Simulation summary

r²SCAN+rVV10 run on Ti_4 on α-cristobalite SiO2(101) with 4.9 F/nm², unreacted with the surface (remark: this method missed its lab check; may include a change of the surface itself; rests on an intact structure that is metastable against reacting with the surface; its magnetic state differs between methods; the flat form isn't level) finished: energy of the heaped or upright form less the flat-lying form = 0.16 eV
r²SCAN+rVV10 run on Mo_4 on unpassivated Si(100) p(2×2) (buckled-dimer reconstruction), unreacted with the surface (remark: this method missed its lab check; an atom lies within the surface; a much lower form may have been missed; rests on an intact structure that is metastable against reacting with the surface; the flat form isn't level) finished: energy of the heaped or upright form less the flat-lying form = -1.01 eV
r²SCAN+rVV10 run on In_6 cluster supported on a MoS2 monolayer, unreacted with the surface (remark: this method missed its lab check; a larger cell may hold a lower, longer shape) finished: energy of the heaped or upright form less the flat-lying form = 0.12 eV
r²SCAN+rVV10 run on 4-atom Ni cluster on TiN(111) capped by 1 ML NH occupying the N sites of the following layer, unreacted with the surface (remark: this method missed its lab check; an idealized termination) finished: energy of the heaped or upright form less the flat-lying form = 0.59 eV